## tetragonal MgPt9Sc2 (space group P4/mmm, no. 123)
r²SCAN results
3d-projected local density of states at the Fermi level per eV per scandium atom: 0.27
5d-projected local density of states at the Fermi level per eV per platinum atom: 0.82

## trigonal CaIrO6Pu (space group P-31c, no. 163)
r2SCAN shifted to the HSE06 gap results
lowest photon energy with direct absorption coefficient α_dir ≥ 10 μm⁻¹: 0.96 eV
ideal solar cell efficiency for a 0.5 μm thick absorber with direct absorption only: 30.0 %

## orthorhombic As2Ni3 (space group Ibam, no. 72)
r²SCAN results
3d-projected local density of states at the Fermi level per eV per nickel atom: 0.46
4s-projected local density of states at the Fermi level per eV per arsenic atom: 0.043
4p-projected local density of states at the Fermi level per eV per arsenic atom: 0.32

## tetragonal Ir4PtRh5 (space group P4/mmm, no. 123)
r²SCAN results
σ_abs/V for a small spherical nanoparticle in water at λ = 400–700 nm: 6.6 μm²/μm³
σ_abs/V for a small spherical nanoparticle in water at λ = 700–1350 nm: 1.6 μm²/μm³

## Hf2ZrNi4As4 (space group Pm)
HSE06 results
calculated fundamental gap including spin–orbit effects: 0.00 eV

## trigonal Rh2S6SnTl2 (space group P-31m, no. 162)
r²SCAN results
Vzz at the S nucleus: -3.26 ×10²¹ V/m²
S quadrupolar asymmetry parameter ηQ: 0.29
magnitude of the S quadrupole coupling constant: 5.47 MHz
max. NQR freq. (S): 2.78 MHz

## monoclinic Al18Co5Ni3 (space group Cm, no. 8)
r²SCAN results
Co–Al nearest-neighbor distance: 2.36 Å
Ni–Al nearest-neighbor distance: 2.36 Å

## orthorhombic CCo2 (space group Pnnm, no. 58)
r²SCAN results
largest sphere-integrated spin magnetisation: 0.69 μ_B